DFT results

## orthorhombic Ca<sub>2</sub>MnAs<sub>2</sub> in No. 36
r²SCAN and PBEsol+U results
largest longitudinal e: 0.51 C/m²
largest longitudinal d: 11.8 pC/N
largest shear d: 18.3 pC/N
size of hydrostatic d: 2.9 pC/N
largest longitudinal g: 79.5 mV m/N
largest thickness coupling k2: 2.7 %